Na2CaTaAs3 (space group Pnma) by DFT (r2SCAN) -> B0 37 GPa